DFT results

When orthorhombic TiNb5NiPt (space group Pmm2) (biaxially strained by +1.5% in the (100) plane, cell otherwise fixed) is calculated with HISS+SOC, the average DOS within approximately ±0.2 eV of the Fermi level is 0.554 states/eV per atom.
When Ti2Ni3Si4 (space group P-3m1) is calculated with DFT-LDA (remark: doubtful: it includes the strain energy of another functional's geometry), the ΔH_f is -0.46 eV per atom.
We ran SOGGA11 on FrRb2NbTe4 (space group I-42m) and found that its atomic volume is 60.3 Å³ per atom.
We ran r2SCAN+D3(BJ) on monoclinic AsFCl2 (space group Cm) (remark: doubtful: it relaxed to a cell whose proportions differ from the given one's by over 8%) and found that its K_0 is 9 GPa.
When NbCu2Al6 (space group Fmmm) is calculated with MACE-MPA-0 (machine-learned potential) (remark: without LO-TO splitting), the top zone-centre optical mode is 351 cm^-1.
We ran r2SCAN meta-GGA on monoclinic Co2Pd3Ni3 (space group Pm) and found that its cell length a is 5.178 Å, its unit cell dimension b is 3.713 Å, its unit-cell parameter c is 5.695 Å, its volumetric mass density is 10.26 g/cc, its average distance from each atom to its closest neighbor is 2.512 Å and its conventional unit cell angle β is 115.0 °.
When monoclinic Zr2TiPtS8 (space group P2/m) ([010] axis strained uniaxially by +2.4%) is calculated with mBEEF, the calculated minimum vertical band gap is 0.954 eV.
When WRhNi2 (space group I4/mmm) (-1% biaxial strain in the (100) plane) is calculated with r2SCAN meta-GGA, the mean Fermi velocity ⟨v_F⟩ is 3.440 10⁵ m/s, the strain-induced change in total energy is 2.444 meV/atom and the direction-averaged in-plane stress σ_ip (positive for tension) is -3.227 GPa.
When orthorhombic Ti6CrMn5 (space group Cmmm) is calculated with r2SCAN meta-GGA (remark: doubtful), the polycrystalline longitudinal sound velocity is 5.097 km/s, the transverse wave speed c_T in a polycrystalline solid is 3.092 km/s and the Debye temperature derived from elastic moduli is 420.8 K.
When tetragonal Hf5Mn4Ru (space group P4/mmm) is calculated with DFT-LDA (remark: doubtful), the atomic volume is 15.0 Å³ per atom.
When monoclinic ScMo2AlIn3 (space group Cm) is calculated with r2SCAN+D3(BJ) (remark: doubtful: it includes the strain energy of another functional's geometry), the ΔH_f is -0.08 eV per atom.
We ran r2SCAN meta-GGA on rhombohedral cadmium metastannate (CdSnO3) (space group R-3) (10 GPa) (remark: doubtful) and found that its harmonic mean of the directional hole effective masses is 2.528 m_e.